Simulation summary

uncoated TiN(100) substrate, ordered monolayer of the sulfonic acid C10H5F17O3S (R-SO3H → RSO3* + ½ H2, R = 1H,1H,2H,2H-perfluorodecyl), molecules packed at 2.8 per nm², 1 to a cell | rev-vdW-DF2 (remark: this kind of calculation missed its lab check; such tilts were far too large) | tilt of the tails from the surface normal: 47 degrees
pristine (0001) facet of Co, ordered monolayer of the phosphonic acid C12H24F3O3P (R-PO(OH)2 → RPO3H* + ½ H2, R = 12,12,12-trifluorododecyl), molecules packed at 3.81 per nm², 1 to a cell | rev-vdW-DF2 (remark: this kind of calculation missed its lab check; such tilts were far too large) | tilt of the tails from the surface normal: 51 degrees
pristine (-111) facet of monoclinic-phase ZrO₂, ordered monolayer of the thiol C6HF5S (R-SH → RS* + H*, R = pentafluorophenyl, H* on a surface anion), molecules packed at 2.25 per nm², 1 to a cell | rev-vdW-DF2 (remark: this kind of calculation missed its lab check; such tilts were far too large) | tilt of the tails from the surface normal: 52 degrees
pristine (111) facet of Pt, ordered monolayer of the sulfonic acid C4H10O3S (R-SO3H → RSO3* + ½ H2, R = butyl), molecules packed at 3.75 per nm², 1 to a cell | rev-vdW-DF2 (remark: this kind of calculation missed its lab check; such tilts were far too large) | tilt of the tails from the surface normal: 42 degrees
pristine (110) facet of Mo, ordered monolayer of the sulfonic acid C10H5F17O3S (R-SO3H → RSO3* + ½ H2, R = 1H,1H,2H,2H-perfluorodecyl), molecules packed at 2.38 per nm², 1 to a cell | rev-vdW-DF2 (remark: this kind of calculation missed its lab check; such tilts were far too large) | tilt of the tails from the surface normal: 57 degrees
bare Nb(110), ordered monolayer of the carboxylic acid C13H26O2 (R-COOH → RCOO* + ½ H2, R = dodecyl), 4.34 molecules per nm², 1 per cell | rev-vdW-DF2 (remark: this kind of calculation missed its lab check; such tilts were far too large; a carboxylate has bent over, and binds through its carbon too) | tilt of the tails from the surface normal: 38 degrees
pristine (111) facet of Rh, ordered monolayer of the thiol C11H25NS (R-SH → RS* + ½ H2, R = 11-aminoundecyl), molecules packed at 4.02 per nm², 1 to a cell | rev-vdW-DF2 (remark: this kind of calculation missed its lab check; such tilts were far too large) | tilt of the tails from the surface normal: 46 degrees